Formula  Space group  System  Functional  Result
W2IrCu  I4/mmm  -  r2SCAN meta-GGA  crystal density 18.01 g/cm³; mean NN distance 2.650 Å; lattice parameter a 3.748 Å; cell length c 8.183 Å; ⟨d⟩ from the Cu site to its 12 NNs 2.733 Å
orthorhombic CsPbBr3  -  +0.8% uniaxial strain along [010]  HSE06 hybrid DFT  calculated direct band gap 3.835 eV